Computed values

| Compound | Symmetry | System | Theory | Remark | Result |
|---|---|---|---|---|---|
| TiRhAu | C2/c, monoclinic | - | HISS | - | density of electronic states g(E) within roughly 0.2 eV on either side of the Fermi level 0.208 states/eV per atom; Voigt–Reuss–Hill shear modulus 45.46 GPa; Young's modulus E in the Hill approximation 127.1 GPa; Poisson's ratio (Hill) 0.398; polycrystalline longitudinal sound velocity 4.613 km/s; polycrystalline shear wave velocity 1.902 km/s |
| SrMg6In2 | P4/mmm, tetragonal | - | r2SCAN meta-GGA | - | crystallographic density Dx 3.312 g/cc; avg. NN distance rNN 3.030 angstrom; cell parameter a 4.679 angstrom; length of lattice vector c 10.61 angstrom; average distance d_avg from In to the 5 nearest atoms 2.893 angstrom |
| In2Ga2PAs3 | R3m, rhombohedral | +1% isotropic strain within the (10-10) plane | DFT (PBEsol) | - | E(ε) − E(0) 1.827 meV/atom; average in-plane stress (σxx + σyy)/2 (tensile > 0) 1.183 GPa |
| Ba3SrC8 | C2 | - | DFT (PBEsol) | - | Voigt–Reuss–Hill shear modulus 10.28 GPa; Young's modulus E in the Hill approximation 28.69 GPa; frequency of the highest optical mode at Γ in the computed cell 1860 cm^-1; ΔH_mix relative to BaC2 (C2/c) and SrC2 (C2/c) 3.027 meV/atom; Poisson's ratio (Hill) 0.396; polycrystalline longitudinal sound velocity 3.944 km/s |
| KTlPdClBr3 | Pm | - | r2SCAN+SOC | - | electron effective mass m* 0.83 m_0 |
| Ru2ZnP | P4/mmm | - | HSE06 hybrid DFT | - | calculated bandgap 0.0 eV |
| NbPd6Zn | P4/mmm, tetragonal | - | HSE06 hybrid DFT | - | density of electronic states g(E) within roughly 0.2 eV on either side of the Fermi level 0.216 states/eV per atom |
| CdCu2Zn4 | I4/mmm | - | vdW-DF2 | - | density of electronic states g(E) within roughly 0.2 eV on either side of the Fermi level 0.355 states/eV per atom |
| Ti2PdAl3 | R-3m, rhombohedral | - | r2SCAN+D3(BJ) | - | V/N 15 Å³/atom |
| Eu4SeTe3 | R-3m, rhombohedral | - | SevenNet-0 (machine-learned potential) | - | bulk modulus B0 33 GPa |
| TaInO2 | R-3m, rhombohedral | - | r2SCAN meta-GGA | - | frequency of the lowest Γ-point optical mode (negative values denote imaginary frequencies) 38.51 cm^-1 |
| Na2MoBr6 | R-3, rhombohedral | [11-20] axis strained uniaxially by -3% | r2SCAN meta-GGA | - | density of electronic states g(E) within roughly 0.2 eV on either side of the Fermi level 0.388 states/eV per atom; spin polarisation in the vicinity of the Fermi level 100 %; max. atomic spin moment ms 1.684 Bohr magnetons |
| MgZr2Rh | P4mm, tetragonal | - | MACE-MPA-0 (machine-learned potential) | - | frequency of the lowest Γ-point optical mode (negative values denote imaginary frequencies) 108.9 cm^-1 |
| CuInSiO4 | Imma, orthorhombic | - | PBEsol+D3(BJ) | doubtful: the gap is so narrow that the bands may be inverted | directionally averaged hole effective mass (harmonic mean) 1.120 m_0 |
| Ge2SSe3 | P-1 | - | rev-vdW-DF2 | - | density of electronic states g(E) within roughly 0.4 eV on either side of the Fermi level 0.386 states/eV per atom |
| SnGe2Si2C | P1 | - | DFT (PBEsol) | - | calculated bandgap 0.0 eV |